LAK with a full core hole on r2SCAN geometries gives an O atom (neighbours Ga at 1.83 Å (which has 4 O), Ga at 1.95 Å (5 O), In at 2.21 Å (6 O); 3.92 Å from the defect) at an O vacancy (charge 0; the missing O was bonded to 2 In, 1 Ga and 1 Zn; nearest metals Zn at 1.5 Å, In at 1.9 Å, Ga at 2.5 Å, In at 2.6 Å and Zn at 3.1 Å) in a-InGaZnO (In:Ga:Zn = 2:1:2) (remark: such values missed their lab check; a learned potential made the glass) an O K-edge absorption onset shift relative to the same atom without the defect of -0.24 eV and an O K-edge XAS spectral centroid relative to that of the same atom in the absence of the defect of 0.07 eV.

hybrid DFT (HSE06) predicts that iridium at an interstitial site in 4H-SiC (in its lowest form at each charge) (remark: not checked against measurements) has a ΔV_rel (q = +1, EF = EV) of 20.7 Å^3, a ΔV_rel (q = +1, EF = EC) of 21.0 Å^3, a formation energy shift per percent of tensile biaxial (001) strain, q = +1, at EF = EV of -550 meV/%, a rate of change of the formation energy with uniaxial-stress tensile strain along [100], q = +1, Fermi energy at the valence band edge, lowest value over orientations of -229 meV/% and a strain coefficient of the formation energy (tension positive) for uniaxial loading along [100] with free lateral relaxation, most positive over orientations, charge +1, Fermi level at EV of -212 meV/%.

r2SCAN on r2SCAN+rVV10 geometries gives polar orthorhombic Pca2₁ Hf0.5Zr0.5O2 with an O vacancy at the 180° domain wall on (010) (with the tetragonal pattern reversed and the polar layers in register, which is locally Pbca, cations ordered in planes that alternate along c, charge +1, defect at (0.25, 0.75, 0.25) of the non-polar parent's cell, 3-fold O site, one defect per 53 Å² of wall, wall moving with oxygen crossing the cation plane) (remark: not checked against measurements; uncorrected for its images' field, which can attract the wall) a barrier to the wall stepping through the defect in the more favorable direction of 0.774 eV, a domain-wall step barrier through the defect, harder direction of 0.884 eV, an overall energy barrier for the domain wall to pass the defect, easier direction of 0.926 eV and an overall activation energy for the domain wall to cross the defect, harder direction of 0.926 eV.

CCSD(T)//ωB97X-D3(BJ) gives the gas-phase dissociative ionization e⁻ + ScCl2Br → ScClBr⁺ + Cl + 2 e⁻ (remark: not checked against measurements) a thermodynamic threshold energy at 0 K of 12.33 eV.

ωB97M-V//ωB97X-D3(BJ) gives gaseous iBu (name: isobutyl radical) a C 2p character of the orbital vacated on vertical ionization of 89 %, a H 1s character of the orbital vacated on vertical ionization of 9 % and an RMS radius of the orbital vacated by vertical ionization of 1.4 Å.

r2SCAN+rVV10 + transition-state theory with a kT/h prefactor predicts that a normal Si-Si bond near the interface between SiO2 and Si0.75Ge0.25(001) strained to the Si lattice constant (1.6 Å into the Si0.75Ge0.25 from interface 1, total charge 0, reaction: Si-Si + HCl → Si-Cl + H-Si) (remark: one path at one site in one model; more than one step, with one saddle converged; not checked against measurements) has a log10(kf/s⁻¹) with zero-point energy correction at 125 °C of -3.3, a log10(kf/s⁻¹) with zero-point energy correction at 400 °C of 3.6, a log10 of the backward rate constant in s⁻¹, including ZPE correction, at 125 °C of 2.7 and a log10 of the backward rate constant in s⁻¹, including ZPE correction, at 400 °C of 7.1.

B2GP-PLYP-D3(BJ)//ωB97X-D3(BJ) predicts that the gas-phase ion-pair formation e⁻ + CFClBr → CFBr⁺ + Cl⁻ + e⁻ (remark: not checked against measurements) has a thermodynamic threshold energy at 0 K of 8.81 eV.

ωB97M(2)//PBE0-D3(BJ) predicts that the gas-phase reaction Rh(iPr-amd)(chd) → Rh(chd) + iPr-amd (chd: 1,3-cyclohexadiene, iPr-amd: N,N'-diisopropylacetamidinato) (remark: not checked against measurements; far from the other functionals; a structure keeps a stray imaginary mode) has a bond strength as the dissociation enthalpy at T = 298 K of 448.2 kJ/mol.

ωB97M-V/SMD//B3LYP-D4 gives F⁻-induced cleavage of the Ge–O bond in a Ge(OH)2F-OSiH3 cluster representing the oxide of SiGe in water (3 further explicit waters, etchant at 1 mol/L, associative path) (remark: this method missed its lab check) a ΔE‡_elec(gas) contribution to ΔG‡ (25 °C) of 94.2 kJ/mol, a continuum solvation contribution to ΔG‡ at 25 °C of -36.2 kJ/mol, a ΔZPVE term in ΔG‡ (25 °C) of -9.9 kJ/mol, a thermal enthalpy part of the Gibbs energy barrier at 25 °C of -5.3 kJ/mol and an entropy correction (-TΔS) to the Gibbs activation energy at 25 °C of 12.7 kJ/mol.

r2SCAN+rVV10 gives GaN:Mg,Ti (12.5 and 12.5 cat%, respectively), layered hexagonal structure with the layers fixed flat (stress-free, one quasi-random Ga36Mg6Ti6N48 cell) (remark: not checked against measurements) a unit-cell dimension a of 3.358 Å and a lattice parameter c of 4.561 Å.

LAK gives an nitrogen vacancy in a stack of a-Al2O3 between two TiN(001) electrodes (4.2 Å inside the electrode from interface 1, at a site bonded to 6 Ti, 8.6×10¹³ per cm²) (remark: one site in one model; only its sign was checked against measurements) a shift in electron barrier height (positive if the EWF increases) of 0.02 eV.

ωB97M-V//ωB97X-D3(BJ) predicts that the gas-phase dissociation GaMe2(OAc)⁺ → GaMe(OAc)⁺ + CH3 (remark: not checked against measurements) has a ΔE of dissociation at 0 K of 0.68 eV.

harmonic transition-state theory on RPBE//rev-vdW-DF2 gives the surface reaction Rh(cyclo[CCHCHCHCH])(CO)2_ads → Rh(CO)2_ads + cyclo[CCHCHCHCH]_ads on Rh(111) (remark: a ligand is bound by another atom than usual; the saddle has no imaginary mode on a rigid slab) a log10 kf(200 °C) in s⁻¹ of 5.3, a log10 kf(300 °C) in s⁻¹ of 6.5 and a log10 kf(400 °C) in s⁻¹ of 7.5.

rev-vdW-DF2//r2SCAN+rVV10 gives the reaction O-H* + HfCp2Cl2 → O-Hf(C5H5)Cl2* + CpH (HfCp2Cl2 = dichlorobis(cyclopentadienyl)hafnium) on β-Si3N4(0001) with 6.0 OH/nm² and 6.0 NH/nm² (1.50 nm² cell) (remark: r2SCAN+rVV10 missed its lab check on barriers; the slab has a lower form) an activation energy from the adsorbed state of 1.60 eV and a transition-state energy referenced to the reactants at infinite separation of 0.95 eV.

optB88-vdW//rev-vdW-DF2 predicts that AlClI(a) → AlI(a) + Cl(a) on CoAl(110)-Al/Co (remark: the same calculation in rev-vdW-DF2 missed its lab check; a bond is so stretched that an adsorbate may be little more than its pieces; the barrier may be far too high, as the path may not begin at the reactant's lowest pose) has an activation energy from the adsorbed reactant of 0.94 eV.

r2SCAN+SOC + Boltzmann transport with a constant relaxation time gives NbIr (#51) (r2SCAN structure, axes b < c < a) (remark: the same calculation in r2SCAN missed its lab check on Hall coefficients for a constant mean free path) an ordinary Hall coefficient for B ∥ a and ωcτ ≪ 1 at 295 K (RH < 0 for electrons) of 1.21 ×10⁻¹⁰ m³/C, an initial slope dρ_H/dB of the ordinary Hall resistivity for B ∥ b at 295 K (negative if electron-like) of 1.50 ×10⁻¹⁰ m³/C, a weak-field ordinary Hall constant at 295 K for a c-axis field (positive if hole-like) of 1.10 ×10⁻¹⁰ m³/C and an ordinary ⟨RH⟩ (295 K, B → 0, orientation average) of 1.27 ×10⁻¹⁰ m³/C.